{"formula": "tetragonal MgNiP", "sg": "I4/mmm, no. 139", "xc": "r2SCAN+rVV10", "density of states N(E) averaged over approximately E_F ± 0.2 eV [states/eV per atom]": 0.232}